Computed values

rhombohedral potassium azide (KN3) in R-3m, (11-20) surface, 8.3 Å thin film / PBEsol / ionization energy 4.95 eV